First-principles data

* pre-reaction complex of the gas-phase protolysis W(NH2)2F4 + NH3 → W(NH2)3F3 + HF, S = 0: ωB97X-D3(BJ) distance between the W and F atoms whose bond is broken in the reaction 1.95 Å, Mayer bond order (MBO) of the W–F bond cleaved during the reaction 0.81, distance between the H and N atoms whose bond is broken in the reaction 1.01 Å, Mayer bond order (MBO) of the H–N bond cleaved during the reaction 0.96, W–N separation for the bond created by the reaction 2.31 Å, Mayer bond order of the W–N bond formed in the reaction 0.45